| formula | system | theory | remark | top of the occupied states relative to that of the polar Pca2_1 phase, anion-aligned [eV] | conduction-band offset relative to the polar Pca21 phase (anion-aligned) [eV] |
|---|---|---|---|---|---|
| orthorhombic antipolar ZrO2 (space group No. 61, Pbca) containing lanthanum on 12.5% of its cation sites and charge-balancing oxygen vacancies on 3.12% of its O sites | zero pressure, one Zr28La4O62 SQS | HSE06 on r2SCAN+rVV10 geometries | not checked against measurements; the polar phase is strongly distorted | -0.01 | -0.02 |
| Gd/Ga co-doped Hf0.5Zr0.5O2 (3.12/3.12 cat.%, antipolar o-phase, Pbca) with 1.56% of its O sites vacant for charge balance | zero pressure, one Hf15Zr15GdGaO63 SQS | HSE06 on r2SCAN+rVV10 geometries | not checked against measurements; 4f levels left out | -0.16 | 0.07 |
| antipolar orthorhombic (Pbca) Hf0.5Zr0.5O2 with W on 12.5% of the cation sites and compensating vacancies on 6.25% of the cation sites | stress-free, one quasi-random Zr14Hf12W4O64 cell | HSE06 on r2SCAN+rVV10 geometries | not checked against measurements; the polar phase is strongly distorted | 0.00 | -0.19 |
| m-HfO2 (space group P21/c) with substitutional La at 3.12% of cation sites and F at 1.56% of anion sites | zero pressure, one Hf31LaO63F SQS | HSE06 on r2SCAN+rVV10 geometries | not checked against measurements | 0.01 | -0.29 |
| tetragonal P42/nmc phase of HfO2 with Si on 6.25% of the cation sublattice and charge-uncompensated vacancies on 1.56% of the O sublattice | zero pressure, one Hf30Si2O63 SQS | HSE06 on r2SCAN+rVV10 geometries | not checked against measurements; the tetragonal cell is distorted, and is tetragonal only on average | -0.37 | -0.30 |
| tin-doped monoclinic ZrO2, S.G. P21/c, 6.25% cation-site doping, 1.56% of O sites vacant and uncompensated | zero pressure, one Zr30Sn2O63 SQS | HSE06 on r2SCAN+rVV10 geometries | not checked against measurements | 0.11 | 0.08 |
| tetragonal P42/nmc phase of Hf0.5Zr0.5O2 with Si on 6.25% of the cation sublattice and charge-uncompensated vacancies on 3.12% of the O sublattice | zero pressure, one Hf15Zr15Si2O62 SQS | HSE06 on r2SCAN+rVV10 geometries | not checked against measurements; the polar phase is strongly distorted; the tetragonal cell is distorted, and is tetragonal only on average | 0.36 | -0.06 |
| t-phase ZrO2 (space group P42/nmc) with 3.12 cation% Ga and 3.12 cation% Ta | zero pressure, one Zr30GaTaO64 SQS | HSE06 on r2SCAN+rVV10 geometries | not checked against measurements | -0.15 | 0.13 |
| charge-compensated Zn-doped Hf0.5Zr0.5O2, space group Pbcn (No. 60), 3.12% cation-site doping, 1.56% of O sites vacant | zero pressure, one Zr16Hf15ZnO63 SQS | HSE06 on r2SCAN+rVV10 geometries | not checked against measurements | -0.13 | -0.03 |
| C:ZrO2 in the antipolar Pbca phase, 3.12 cation% C | zero pressure, one Zr31CO64 SQS | HSE06 on r2SCAN+rVV10 geometries | not checked against measurements | 0.01 | -0.11 |
| monoclinic (P21/c) ZrO2 where La and Ti occupy 12.5% and 6.25% of the cation sites and compensating vacancies occupy 3.12% of the O sites | zero pressure, one Zr26La4Ti2O62 SQS | HSE06 on r2SCAN+rVV10 geometries | not checked against measurements; the polar phase is strongly distorted | 0.08 | 0.18 |
| monoclinic HfO2, space group P21/c, doped with iron (18.8% of cation sites) and containing 4.69% compensating oxygen vacancies | zero pressure, one Hf26Fe6O61 SQS | HSE06 on r2SCAN+rVV10 geometries | not checked against measurements | 0.02 | -0.04 |
| non-polar orthorhombic (Pbcn) HfO2 with Zr on 75% of the cation sites, with the dopants filling adjacent cation planes in turn, normal to the polar phase's b axis | stress-free, Zr24Hf8O64 cell | HSE06 on r2SCAN+rVV10 geometries | not checked against measurements | -0.40 | 0.23 |
| tetragonal P42/nmc ZrO2 with Sr substituting 3.12% of the cation sites and charge-compensating vacancies on 1.56% of the O sites | zero pressure, one Zr31SrO63 SQS | HSE06 on r2SCAN+rVV10 geometries | not checked against measurements | -0.05 | 0.39 |
| (La, Mo):HfO2, antipolar orthorhombic Pbca, La/(all cations) = 6.25%, Mo/(all cations) = 3.12% | zero pressure, one Hf29La2MoO64 SQS | HSE06 on r2SCAN+rVV10 geometries | not checked against measurements | -0.03 | -0.05 |
| monoclinic (P21/c) ZrO2 with Gd on 6.25% of the cation sites, Ti on 3.12% of the cation sites and compensating vacancies on 1.56% of the O sites | stress-free, one quasi-random Zr29Gd2TiO63 cell | HSE06 on r2SCAN+rVV10 geometries | not checked against measurements; 4f levels left out | -0.01 | -0.01 |